Simulation summary

[r²SCAN+rVV10] ZrAsS(101) in P4/nmm, tetragonal: work function = 4.7 eV
[r2SCAN] Ti₃ON₃(310) in I4̄3m, cubic: work function = 3.8 eV
[r2SCAN] NbRhSb in F-43m, (110) surface: work function = 4.6 eV
[r2SCAN] V₄GaC₂ (vanadium gallium carbide) in Cmcm, orthorhombic, (023) facet: work function = 4.2 eV
[r2SCAN] intermetallic LiPtZn₃(151) in Cmcm, orthorhombic: work function = 4.4 eV
[r2SCAN] B2 ZnTi(211): work function = 3.9 eV
[r2SCAN] CoTi₂S₄ (cobalt titanium sulfide) in C2/m, monoclinic, (001) facet: work function = 4.8 eV
[r2SCAN] TiMn₂B₄ (titanium manganese boride) in Immm, orthorhombic, (114) facet: work function = 4.4 eV
[r2SCAN] V3Cr2 in I4/mmm, (105) surface: work function = 4.6 eV
[r²SCAN+rVV10] skutterudite CoAs3 in Im-3, (100) surface, no spin: work function = 5.0 eV
[r2SCAN] Mn₆GeSi(113) in P4/mmm, tetragonal: work function = 4.4 eV
[r2SCAN] intermetallic RhPt₃(213) in I4/mmm, tetragonal: work function = 5.2 eV
[r2SCAN] intermetallic Pd₃Au₂Bi(101̄2) in P3̄m1, trigonal: work function = 4.7 eV
[r2SCAN] HfTa₂B₄ (hafnium tantalum boride) in Immm, orthorhombic, (114) facet: work function = 3.9 eV
[r2SCAN] intermetallic TaAg₂(101̄0) in P6/mmm, hexagonal: work function = 4.9 eV
[r2SCAN] Ca₃CoRhO₆ (calcium cobalt rhodium oxide) in R3̄c, rhombohedral, (112̄0) facet: work function = 3.2 eV